GGA-PBEsol gives FeMnSe$_3$ in P2$_1$/m a mean distance from the Se site to its first shell of neighbours of 2.437 Å.